r²SCAN gives Be3ZrTe5 (space group P3m1) a formation energy of -0.60 eV per atom.
r²SCAN predicts that lithium tellurate (space group P$\bar{1}$, no. 2) has a formation energy of -1.68 eV per atom.